First-principles data

crystal; symmetry; case; functional; remark; result
baddeleyite-type HfO2; -; point defect Re(Hf), net spin 2 μB at charge +1 and 3 μB at charge 0; DD-r²SCAN; "a lower electronic state was found; the host also self-traps holes; such values missed their lab check"; 0 K emission peak width (FWHM) for capture of a VBM hole by the 0 charge state 0.47 eV
diamond cubic Si; -; nearest-neighbor Vac(Si)–Al(Si) pair, net spin 2 μB at charge -1 and 1 μB at charge -2; r2SCAN; "the spin is unsure; it has rearranged away from the named sites; such values missed their lab check"; 0 K emission peak width (FWHM) for capture of a VBM hole by the -2 charge state 0.07 eV
beta-Si3N4; P63/m, #176; point defect Y(Si), net spin 1 μB at charge -2 and 0 μB at charge -3, in a metastable form at charge -2; HSE06; "one charge is never the lowest (negative U); such values missed their lab check"; 0 K emission peak width (FWHM) for capture of a VBM hole by the -3 charge state 0.60 eV
α-quartz SiO2; -; point defect Pd(Si), net spin 2 μB at charge 0 and 1 μB at charge -1, in a metastable form at charge 0; HISS; "a lower state was found; such values missed their lab check"; "emission linewidth at 0 K for electron capture by the 0 charge state 0.56 eV; 0 K emission peak width (FWHM) for capture of a VBM hole by the -1 charge state 0.55 eV"